1. Zn6S3SeTe2 (space group Cm, monoclinic): r2SCAN (remark: doubtful: it includes the strain energy of another functional's geometry) E_form -0.8 eV/atom
2. As5P, sheet: SevenNet-l3i5 (machine-learned potential) E_form 0.0 eV/atom
3. Ba2Au2Te2Se (space group C2/m, monoclinic): PBEsol+D3 (remark: doubtful: it includes the strain energy of another functional's geometry) E_form -1.0 eV/atom
4. Fe3Pt12Cu (space group P4/mmm, tetragonal): r2SCAN (remark: not the ground state) E_form -0.3 eV/atom
5. Mg3La3IrPd2 (space group P-62m, hexagonal): r2SCAN E_form -0.6 eV/atom
6. Sc2HfIn (space group P4/mmm, tetragonal): WC E_form -0.3 eV/atom
7. HgGa2S2Se2 (space group P1, triclinic): SevenNet-l3i5 (machine-learned potential) E_form -0.5 eV/atom
8. Pb2CdSnS4 (space group R-3m, rhombohedral): PBEsol E_form -0.5 eV/atom
9. In2Si5 (space group R-3m, rhombohedral): PBEsol E_form 0.3 eV/atom
10. Fe7Ni3 (space group C2/m): PBEsol E_form 0.0 eV/atom
11. LaLuCu2Ni2 (space group P-3m1, trigonal): PET-OMat-S (machine-learned potential) E_form -0.3 eV/atom
12. AgAuZnSiS4 (space group I-4, tetragonal): HSE06 E_form -0.5 eV/atom
13. BaSrNH (space group P63mc): r2SCAN+D3(BJ) E_form -0.6 eV/atom
14. CaBiF6 (space group P-3, trigonal): PBEsol E_form -2.6 eV/atom
15. Fe3Pd (space group P2/m, monoclinic): PBEsol E_form 0.1 eV/atom
16. InYO2 (space group Cccm, orthorhombic): r2SCAN E_form -2.2 eV/atom
17. Mg2ZrCu (space group I4/mmm, tetragonal): HSE06 (remark: doubtful: it includes the strain energy of another functional's geometry) E_form -0.1 eV/atom
18. NdGeSi (space group Cmcm, orthorhombic): PBEsol E_form -0.5 eV/atom
19. HfMoPtS6 (space group P3m1, trigonal): rev-vdW-DF2 E_form -0.9 eV/atom
20. Al5As4Sb (space group I-4, tetragonal): PBEsol+D3 (remark: doubtful: it includes the strain energy of another functional's geometry) E_form -0.4 eV/atom
21. Mg2Pt9Ir (space group P4/mmm, tetragonal): HSE06 (remark: doubtful) E_form -0.4 eV/atom
22. Pb3Zn2S2Te3 (space group Cm, monoclinic): TM (remark: doubtful: it includes the strain energy of another functional's geometry) E_form -0.3 eV/atom
23. LaHI2 (space group R3m): HSE06+D3(BJ) (remark: doubtful: it includes the strain energy of another functional's geometry) E_form -1.7 eV/atom
24. Mg2Pt3Si (space group R-3m, rhombohedral): PET-OMat-S (machine-learned potential) E_form -0.8 eV/atom